First-principles data

| compound | symmetry | theory | magnetization M [μ_B/atom] |
|---|---|---|---|
| Sc₄CoPd₃ | No. 123 | DFT (r2SCAN) | 0.00 |
| Fe₃RuRh₆ | No. 11 | DFT (r2SCAN) | 0.00 |